First-principles data

With DFT-PBEsol, we obtain for Fe3Mn3SbP2 (P-6) (remark: doubtful: the cell and its end members may not have kept one structure) a ΔH_mix relative to MnFeP (P-62m) and MnFeSb (P-62m) of -26.20 meV atom⁻¹.